Computed values

Calculations on La_Cu substitutional defect in amorphous Cu₅₀Zr₅₀ (mean of the per-site values) with r2SCAN (remark: a learned potential made the glass) yield a magnetic moment of La of 0 μB and a distance from La to its nearest atom of 2.77 Å.